Simulation summary

## tetragonal HfTiV2Ge2 in I4mm, Nb incorporated on the vanadium sublattice (Nb_V), 1 out of 10
r2SCAN+SOC results
D(E) averaged from about 0.4 eV below to about 0.4 eV above EF: 0.554 states/eV per atom

## TiVInC in P-3m1, neutral Ti vacancy, 32-atom cell
r2SCAN+D3(BJ) results
D(E) averaged from about 0.4 eV below to about 0.4 eV above EF: 0.602 states/eV per atom

## tetragonal LaCuZnGa2 in I-4m2, neutral Cu-on-Ga antisite (CuGa), 25-site supercell
r2SCAN results
mean outward relaxation of the nearest neighbours around the defect: -0.049 angstrom
maximum host-atom displacement: 0.122 angstrom

## orthorhombic MoReS2Te2 in Imm2, neutral Te-on-S antisite (TeS) (next to 2 Mo and 1 Re), supercell size: 24 atoms, reference: pure elements
LAK results
remark: doubtful: it includes the strain energy of another functional's geometry
E_form: 1.57 eV

## TiF, atomically thin sheet
MVS results
D(E) averaged from about 0.4 eV below to about 0.4 eV above EF: 0.408 states/eV per atom

## orthorhombic BaAu2VSe4(010) surface in I222, 7.8-Å-thick slab
BEEF-vdW results
magnetic moment per atom: 0.12 Bohr magnetons per atom

## tetragonal TaTiSi in P4/mbm
HSE06 results
C33: 365.7 GPa
C44: 162.6 GPa
Poisson's ratio (Hill): 0.210
polycrystalline P-wave velocity: 6.457 km s⁻¹
speed of sound (shear waves, polycrystal): 3.910 km s⁻¹
θD from the mean sound velocity: 514.9 K

## TiRhCoSn in F-43m, (110) surface, 6.5 Å film
PET-OMat-S (machine-learned potential) results
remark: not the ground state
surface energy per unit area: 1.36 J/m2

## monoclinic TaMo2S3Se3 in Cm, neutral Se vacancy (VSe) (site 2 of 3), 27-site supercell
r2SCAN+SOC results
D(E) averaged from about 0.4 eV below to about 0.4 eV above EF: 0.372 states/eV per atom

## LuCoO3 perovskite in Pnma, (100) surface, 5.4 Å film
r2SCAN results
surface energy per unit area: 1.85 J/m2

## rhombohedral Sb3AsP12 in R3m
PET-OMat-S (machine-learned potential) results
remark: doubtful: it includes the strain energy of another functional's geometry
mixing enthalpy with respect to R3m AsP3 and R3m SbP3: 3.717 meV per atom

## orthorhombic CdHg2SeTe2(100) surface in Cmc21, 13.5-Å-thick slab
LDA results
remark: doubtful: it includes the strain energy of another functional's geometry
surface energy per unit area: 0.29 J/m2